{"formula": "Hf1 S1 Se3 V1", "case": "isolated sheet", "xc": "DFT (PBE)", "work function Φ [eV]": 5.45}